## YbIr intermetallic, slab cut parallel to the (110) plane, ca. 12 Å thick, outermost iridium exchanged for cobalt
GGA-PBEsol results
remark: 4f moments left out
maximum atom-resolved spin moment: 1.394 μB